r2SCAN run on K5Ni2O6 (C2/m) finished: volume = 19.1 Å³/atom
r2SCAN+U run on GeVO4 (Pmmm) finished: density = 5.43 g/cm³, energy above competing phases = 11 meV/atom